Formula & Space group & Case & Functional & Remark & Result \\
\hline
wolframite-type ScTaO4 & P2/c & (110) surface, 11.0 Å film & HSE03 & - & valence band maximum below the vacuum level 7.31 eV \\
tetragonal RhAl$_3$ & P4$_2$/mnm, No. 136 & - & r2SCAN & - & DOS within ~0.4 eV of E$_F$ 0.202 states/eV per atom \\
CsHSe & P21/m & (010) surface, 11.1 Å film & HSE06 & - & electron affinity 1.36 eV \\
rhombohedral NaAg$_2$AlF$_6$ & R$\bar{3}$, No. 148 & - & AM05 & - & calculated largest E$_g$ near the Fermi energy 2.323 eV; calculated highest occupied to lowest unoccupied eigenvalue gap 2.323 eV \\
tetragonal Sr$_3$ScIn$_{12}$ & P4/mmm, No. 123 & - & WC & - & DOS within ~0.4 eV of E$_F$ 0.527 states/eV per atom \\
hexagonal La$_3$RhAl$_3$Sn$_2$(10$\bar{1}$0) surface & P$\bar{6}$2m, No. 189 & film 19.3 angstroms in thickness & r2SCAN+SOC & doubtful: it includes the strain energy of another functional's geometry & surface energy σ 0.85 J m-2 \\
cubic TiAuZn$_2$(110) surface & F$\bar{4}$3m, No. 216 & film 6.6 angstroms in thickness & PBEsol & - & calculated bandgap 0.00 eV \\
monoclinic HfTi$_2$GeO$_8$ & Cm, No. 8 & Zr-on-Ti substitution (5-fold site), on 1 of 6 sublattice sites & PBEsol & - & ΔE$_{sub}$ -0.83 eV \\
trigonal Rh$_5$Co(10$\bar{1}$0) surface & P$\bar{3}$m1, No. 164 & film 9.2 angstroms in thickness & r2SCAN+rVV10 & doubtful: it includes the strain energy of another functional's geometry & surface energy σ 2.86 J m-2 \\
tetragonal Hf$_4$Ru$_5$Sn & P4/mmm, No. 123 & - & r2SCAN+SOC & - & DOS within ~0.2 eV of E$_F$ 0.205 states/eV per atom \\
tetragonal Cu$_5$ZnO$_8$ & I$\bar{4}$m2, No. 119 & Li-on-Cu substitution (4-fold site), on 1 of 10 sublattice sites & r2SCAN & doubtful: it includes the strain energy of another functional's geometry & ΔE$_{sub}$ -1.84 eV \\
Zr$_2$TaSnSe$_8$ & - & neutral Ta-on-Zr antisite defect (site 1 of 2) in a sheet, 36-atom simulation cell & r2SCAN+SOC & - & DOS within ~0.4 eV of E$_F$ 0.212 states/eV per atom \\
monoclinic PbSnSTe(010) surface & P2$_1$/m, No. 11 & film 6.5 angstroms in thickness & HSE06 & - & calculated bandgap 0.90 eV \\
tetragonal Sc$_5$RuPd$_4$(110) surface & P4/mmm, No. 123 & film 6.9 angstroms in thickness & HSE03 & doubtful: it includes the strain energy of another functional's geometry & surface energy σ 1.47 J m-2 \\
orthorhombic SrPdIn$_4$ & Cmcm, No. 63 & - & r2SCAN & - & formation energy per atom -0.55 eV atom⁻¹ \\
cubic CoCuAl$_2$ & Fm$\bar{3}$m, No. 225 & - & EAM (force field) & - & cell volume per atom 13.3 Å^3/atom \\